DFT results

Q: What does ωB97M-V//r2SCAN+rVV10 give for the reaction O-H* + MoO2Br2 → O-MoO2Br* + HBr on a-MoO3 surface (4.1 OH nm⁻²) representing the native oxide of molybdenum (A = 1.46 nm² per cell) (remark: not checked against measurements; one patch of a glass that a learned potential made)?
A: The ΔE_rxn (separated reactants → separated products) is 0.00 eV.

Task: estimate the PBE0-D3(BJ)//ωB97X-D3(BJ) result for the gas-phase dissociative ionization e⁻ + Hf(NMe2)2(OiPr) → Hf(NMe2)2⁺ + OiPr + 2 e⁻ (remark: not checked against measurements).
Answer: 0 K thermochemical threshold energy 10.62 eV

Task: estimate the ωB97M-V//PBE0-D3(BJ) result for the gas-phase reaction [Ag(Me-amd)]2 → 2 Ag(Me-amd) (Me-amd: N,N'-dimethylacetamidinato) (remark: not checked against measurements; unsure, as CCSD(T) disagrees).
Answer: heat of dissociation at 298 K 284.9 kJ/mol, free energy change ΔG for the reaction at 298 K, 1 bar 217 kJ/mol, free energy change ΔG for the reaction at 500 K, 1 bar 170 kJ/mol and free energy change ΔG for the reaction at 700 K, 1 bar 123 kJ/mol

Task: estimate the scalar-relativistic CCSD(T) result for a pair of neutral Mo and Bi atoms in vacuum (lowest state found, E(AB) − E(A) − E(B)) (remark: not checked against measurements).
Answer: interaction energy at a separation of 1.1 Å 200.4 eV

Task: estimate the r2SCAN + a Boltzmann size-effect model result for L12 ZrIr3 (Pm-3m, cubic) ((001) single crystal, transport along [100], fully diffuse surface scattering (p = 0)) (remark: not checked against measurements; its bulk resistivity comes from a calculation that missed its lab check).
Answer: line resistivity at 295 K (5 nm CD, aspect ratio 1) 26.6 uOhm cm, line resistivity at 295 K (10 nm CD, aspect ratio 1) 17.9 uOhm cm and line resistivity at 295 K (20 nm CD, aspect ratio 1) 13.4 uOhm cm

Q: What does harmonic transition-state theory on optB88-vdW//rev-vdW-DF2 give for TiH(CH3)Cl2(ads) → Ti(CH3)Cl2(ads) + H(ads) on Al-terminated Al3Ti(110) (remark: the same calculation in rev-vdW-DF2 missed its lab check on barriers)?
A: The log10 of the forward rate constant in s⁻¹ at 200 °C is 5.5, the log10 of the forward rate constant in s⁻¹ at 300 °C is 7.0, the log10 of the forward rate constant in s⁻¹ at 400 °C is 8.1 and the log10 of the reverse rate coefficient in s⁻¹ per surface site at 300 °C, for unit coverages of the reacting species is 10.2.

Task: estimate the r2SCAN+rVV10 result for one Ne atom in phosphosilicate glass with one P to eight Si (modelled as Si32P4O74) (at one cell's lowest site, centred 3.08 Å from the nearest atom of the undisturbed glass, closest contact Ne to O 3.09 Å, at rest) (remark: the glass is a bond-switching model).
Answer: net Bader charge of the neon atom -0.01 e, largest single-atom displacement of the glass network 0.01 Å and glass strain energy 0.00 eV

Task: estimate the HSE06 + Boltzmann transport with a constant mean free path result for full-Heusler Ni2NbSn (relaxed using the r2SCAN functional) (remark: not checked against measurements; the lattice has imaginary phonons at 295 K in one or more functionals).
Answer: three-axis average of the transverse orbital MR at a field-mean free path product of 100 T nm 0.17 %, three-axis average of the transverse orbital MR at a field-mean free path product of 1000 T nm 8.9 %, longitudinal orbital magnetoresistance Δρ/ρ at Bℓ = 100 T nm, averaged over three axes 0.23 % and longitudinal orbital magnetoresistance Δρ/ρ at Bℓ = 1000 T nm, averaged over three axes 12 %